Simulation summary

Q: What does DFT-r2SCAN give for Au1 V1 (space group P4/mmm) (remark: doubtful)?
A: The elastic tensor component C12 is 128.8 GPa.

Task: estimate the DFT-r2SCAN result for WC-type VC.
Answer: elastic tensor component C12 157.9 GPa, elastic tensor component C13 148.6 GPa, elastic tensor component C33 728.0 GPa, elastic tensor component C44 122.2 GPa, largest single-site spin moment (m_max) 0.675 μ_B and Poisson's ratio (Voigt–Reuss–Hill average) 0.265
Experimentally, VC (Fm-3m) has a Poisson's ratio of 0.22 (298 K).